Crystal	Symmetry	Case	Method	Remark	Result
B19 TiPd	-	+2.4% biaxial strain in the (100) plane, other dimensions held	BEEF-vdW	without LO-TO splitting	maximum zone-center phonon frequency (no LO-TO splitting) 210 cm^-1
ordered AgIn0.5Al0.5TeSe	P1	-	HSE	without LO-TO splitting	maximum zone-center phonon frequency (no LO-TO splitting) 342 cm^-1
Nb3WO8	Pm-3m	-	r2SCAN+SOC	-	volume 10 A^3/atom
Ca2P2O7	C2/m	-	MACE-MPA-0+D3(BJ) (machine-learned potential)	-	arithmetic mean of the Voigt and Reuss shear moduli 44.14 GPa; aggregate Young's modulus Y (VRH) 114.3 GPa; VRH Poisson's ratio 0.295; isotropic aggregate VP 7.211 km s⁻¹; polycrystalline transverse sound velocity 3.890 km s⁻¹; Debye characteristic temperature from elastic data 547.7 K
FeSi2	P4/mmm	+2% uniaxial strain along [001], other dimensions held	GGA-PBEsol	without LO-TO splitting	maximum zone-center phonon frequency (no LO-TO splitting) 514 cm^-1
LaYSiSe	R3m	on the lattice of LaYGeSe	r²SCAN	-	electronic density of states near the Fermi level (within about 0.2 eV) 0.201 states/eV per atom; Fermi-surface average of vF 3.672 10⁵ m/s; orientationally averaged unscreened plasma frequency 1.564 eV; intraband plasma energy for polarisation parallel to the basal plane 1.633 eV; c-axis Drude plasma frequency 1.415 eV; ρ × λ (directional average) 89.59 10⁻¹⁶ Ω m²
B3As2Sb	P3m1	-	GGA-PBEsol	without LO-TO splitting	maximum zone-center phonon frequency (no LO-TO splitting) 692 cm^-1
LuMgNO	P4/mmm	-	vdW-DF2	-	effective mass of electrons 0.21 m_e